First-principles data

Cl substituting for Al at the Σ5 (310)[001] symmetric tilt grain boundary in θ-CuAl2, solute concentration per unit boundary area: 1.1 nm⁻² | r2SCAN (remark: not checked against measurements; may include another fault beside the boundary) | segregation energy from the same sort of site in bulk CuAl2 (negative if bound) (most stable site) -1.30 eV